DFT results

We ran LDA on the (100) facet of PdPtSi2 in Pmn2_1 (film 5.3 angstroms in thickness) and found that its work function φ is 5.0 eV.
When the (001) surface of SrRuO3 in Pnma (11.2 Å film) is calculated with GGA-PBE, the work function φ is 4.3 eV. In the lab, SrRuO3 (Pnma) shows a work function of 4.95 eV.
We ran GGA-PBE on a (10-10) slab of titanium(II) sulfide (TiS) (about 8 Å thick, with selenium in place of the outermost sulfur) and found that its work function φ is 4.0 eV.
We ran GGA-PBE on the (100) facet of PtSnTe4 in C2/m (film 16.4 angstroms in thickness) and found that its work function φ is 4.4 eV.